Q: What does r²SCAN+rVV10 give for an unsupported (011) nanosheet comprising 8 cationic layers of orthorhombic Pca21-ZrO2 (3 adsorbed H2O per face in a 38 Å² cell, negative face given 1 H⁺ taken from the positive face, polar direction c) (remark: not checked against measurements)?
A: The mean cation Bader charge in cation layer 1 (counted from the polarization's positive face) is 2.68 e, the mean cation Bader charge in cation layer 2 (counted from the polarization's positive face) is 2.69 e, the mean cation Bader charge in cation layer 3 (counted from the polarization's positive face) is 2.68 e, the mean cation Bader charge in cation layer 4 (counted from the polarization's positive face) is 2.68 e, the mean cation Bader charge in cation layer 5 (counted from the polarization's positive face) is 2.68 e and the mean cation Bader charge in cation layer 6 (counted from the polarization's positive face) is 2.68 e.

Task: estimate the r²SCAN+rVV10 result for a substrate-free Hf0.5Zr0.5O2 film 5 cation layers thick, cut parallel to the (011) plane of the non-polar Pbcn crystal (indices in the a, b, c = 4.9, 5.7, 5.2 Å setting, Hf/Zr alternating plane by plane, adsorbate-free) (remark: not checked against measurements; it may have no barrier to the lower form; only metastable).
Answer: mean cation Bader charge in cation layer 1 (counted from the face with the higher vacuum level) 2.55 e, mean cation Bader charge in cation layer 2 (counted from the face with the higher vacuum level) 2.64 e, mean cation Bader charge in cation layer 3 (counted from the face with the higher vacuum level) 2.67 e, mean cation Bader charge in cation layer 4 (counted from the face with the higher vacuum level) 2.64 e and mean cation Bader charge in cation layer 5 (counted from the face with the higher vacuum level) 2.56 e

Q: What does r²SCAN+rVV10 give for an unsupported (110) nanosheet comprising 5 cationic layers of orthorhombic Pca21-HfO2 (uncapped clean surfaces, c-axis polar) (remark: not checked against measurements)?
A: The mean cation Bader charge in cation layer 1 (counted from the face with the higher vacuum level) is 2.57 e, the mean cation Bader charge in cation layer 2 (counted from the face with the higher vacuum level) is 2.65 e, the mean cation Bader charge in cation layer 3 (counted from the face with the higher vacuum level) is 2.66 e, the mean cation Bader charge in cation layer 4 (counted from the face with the higher vacuum level) is 2.65 e and the mean cation Bader charge in cation layer 5 (counted from the face with the higher vacuum level) is 2.58 e.

Task: estimate the r²SCAN+rVV10 result for a free-standing (0001) film of 2 cation layers cut from wurtzite (P63mc) GaN (bare, faces named by its polarization as cut) (remark: not checked against measurements; the film left that phase as it relaxed, and what it became depends on the search).
Answer: mean cation Bader charge in cation layer 1 (counted from the polarization's positive face) 1.64 e and mean cation Bader charge in cation layer 2 (counted from the polarization's positive face) 1.64 e

Q: What does r²SCAN+rVV10 give for anatase TiO2 (112) (bulk I41/amd, free-standing slab, 6 cation layers) (29 Å² surface cell, 2 H2O added to each of the top and bottom faces) (remark: not checked against measurements)?
A: The mean cation Bader charge in cation layer 1 (counted from the surface, mean of both faces) is 2.31 e, the mean cation Bader charge in cation layer 2 (counted from the surface, mean of both faces) is 2.36 e and the mean cation Bader charge in cation layer 3 (counted from the surface, mean of both faces) is 2.36 e.

Task: estimate the r²SCAN+rVV10 result for a free-standing SnO2(100) thin film (rutile, P42/mnm, 6 cation layers) (εxx = εyy = -2%, clean slab) (remark: not checked against measurements).
Answer: mean cation Bader charge in cation layer 1 (counted from the surface, mean of both faces) 2.46 e, mean cation Bader charge in cation layer 2 (counted from the surface, mean of both faces) 2.60 e and mean cation Bader charge in cation layer 3 (counted from the surface, mean of both faces) 2.60 e

Task: estimate the r²SCAN+rVV10 result for a free-standing α-Al2O3(10-10) slab (corundum, R-3c) with 6 cation layers (Miller indices referred to a 4.8 × 4.8 × 13.0 Å cell, clean surface) (remark: not checked against measurements).
Answer: mean cation Bader charge in cation layer 1 (counted from the surface, mean of both faces) 2.48 e, mean cation Bader charge in cation layer 2 (counted from the surface, mean of both faces) 2.51 e and mean cation Bader charge in cation layer 3 (counted from the surface, mean of both faces) 2.51 e